Q: What does DFT (PBEsol) give for AlF4Rb [P4/mbm]?
A: The frequency of the highest optical mode at Γ in the computed cell is 665.6 1/cm.

Q: What does PBE+D3(BJ) give for a neutral vacant sulfur site (Va_S) in SSe5Ti2Zr [P3m1] (36 atoms per supercell)?
A: The average outward breathing displacement of the defect's nearest neighbours is 0.019 Å and the maximum host-atom displacement is 0.038 Å.